1. CsGdZnTe₃ (space group Cmcm, no. 63), I-on-Te substitution (I_{Te}) (4-fold site), 1 out of 18: r2SCAN (remark: doubtful) total spin moment per cell 42.53 μB, max. atomic spin moment m_s 7.086 μB
2. layered perovskite Sr₂TiO₄, Ru-on-Ti substitution (Ru_{Ti}), 1 out of 5: MS0 total spin moment per cell 2 μB, max. atomic spin moment m_s 1.425 μB
3. GeCu₂O₄ (space group C2/c, no. 15), Ti-on-Ge substitution (Ti_{Ge}), 1 out of 4: MS-PBEl total spin moment per cell 0.000 μB, max. atomic spin moment m_s 0.668 μB
4. MgCd6Se3Te4 (space group R3m), Bi substituting for Cd (site 5 of 6), 1 in 18: PBEsol (remark: doubtful) total spin moment per cell 0.333 μB, max. atomic spin moment m_s 0.096 μB
5. Fr2TlTaO4 (space group Imm2), neutral Tl-on-Ta antisite, 32-atom cell: DSH total spin moment per cell 2 μB, max. atomic spin moment m_s 0.657 μB
6. Si (space group Ia3̄, no. 206), substitutional Mo (Mo_{Si}), 1 out of 64: LDA (remark: doubtful: the moment doesn't fit the electron count, so bands are partly filled on this k-mesh) total spin moment per cell 1.75 μB, max. atomic spin moment m_s 1.021 μB
7. CaTi2O4-type Fe₃O₄, Mo-on-Fe substitution (Mo_{Fe}) (site 1 of 2), 1 out of 18: r2SCAN (remark: not the ground state) total spin moment per cell 78 μB, max. atomic spin moment m_s 3.925 μB
8. HInO2 (space group P213), Pb substituting for In, 1 in 8: PBEsol (remark: doubtful: the cell isn't fully relaxed) total spin moment per cell 0.531 μB, max. atomic spin moment m_s 0.100 μB
9. wurtzite MgSe (space group P6₃mc, no. 186), Re-on-Mg substitution (Re_{Mg}), 1 out of 36: PBEsol (remark: doubtful: two programs disagree under PBEsol) total spin moment per cell 5 μB, max. atomic spin moment m_s 3.022 μB
10. Pt2B (space group P63/mmc), Co substituting for Pt, 1 in 16: AM05 (remark: doubtful) total spin moment per cell 1.483 μB
11. Ru₂CoCu (space group P6̄m2, no. 187), neutral antisite Cu on the Co sublattice (Cu_{Co}), 36 atoms/cell: PBEsol (remark: doubtful) total spin moment per cell 7.062 μB
12. KCaCl3 (space group Cmcm), Bi substituting for Ca, 1 in 6: PBEsol total spin moment per cell 1 μB, max. atomic spin moment m_s 0.375 μB
13. Eu₂OI₂ (space group Ibam, no. 72), S-on-O substitution (S_{O}), 1 out of 6: r2SCAN total spin moment per cell 84 μB, max. atomic spin moment m_s 6.578 μB
14. chalcopyrite AgInS₂ (space group I4̄2d, no. 122), Zr-on-In substitution (Zr_{In}), x_Zr = 25%: BLYP (remark: doubtful: the moment doesn't fit the electron count, so bands are partly filled on this k-mesh) total spin moment per cell 0.625 μB, max. atomic spin moment m_s 0.282 μB
15. chalcopyrite AgGaSe2 (space group I-42d), Cu substituting for Ga, 1 in 8: PBEsol (remark: doubtful) total spin moment per cell 0.495 μB, max. atomic spin moment m_s 0.054 μB
16. SrCaSi (space group P31m), neutral N interstitial, 27-atom cell: PBEsol (remark: doubtful) total spin moment per cell 0.097 μB, max. atomic spin moment m_s 0.002 μB
17. CuMoO₄-III, Al-on-Cu substitution (Al_{Cu}), 1 out of 4: Hartree-Fock (remark: not the ground state) total spin moment per cell 2 μB, max. atomic spin moment m_s 0.945 μB
18. Ba3V2O8 (space group R-3m), Ge substituting for V, 1 in 8: r2SCAN total spin moment per cell 1 μB, max. atomic spin moment m_s 0.346 μB
19. rhombohedral ScCuO₂, As-on-Cu substitution (As_{Cu}), 1 out of 7: PBEsol total spin moment per cell 2 μB
20. Mg₂FeCo₃ (space group R3̄m, no. 166), Ga-on-Co substitution (Ga_{Co}), 1 out of 12: r2SCAN (remark: doubtful) total spin moment per cell 26.22 μB
21. Cd₂Hg₂Zn₃Te₇ (space group Cm, no. 8), Bi-on-Te substitution (Bi_{Te}) (site 2 of 7), 1 out of 21: LDA (remark: doubtful: the moment doesn't fit the electron count, so bands are partly filled on this k-mesh) total spin moment per cell 0.514 μB, max. atomic spin moment m_s 0.065 μB
22. CdZn₂S₂Te (space group Imm2, no. 44), Cu-on-Zn substitution (Cu_{Zn}), x_Cu = 25%: PBEsol (remark: doubtful) total spin moment per cell 0.091 μB, max. atomic spin moment m_s 0.019 μB
23. Li₄Ca₂MgSi₂N₆ (space group C2/m, no. 12), Bi-on-Si substitution (Bi_{Si}), 1 out of 4: r2SCAN total spin moment per cell 1 μB, max. atomic spin moment m_s 0.249 μB
24. AgAlTe2 (space group I-42d), Rh substituting for Al, 1 in 8: r2SCAN+D3(BJ)-ATM total spin moment per cell 2 μB, max. atomic spin moment m_s 1.042 μB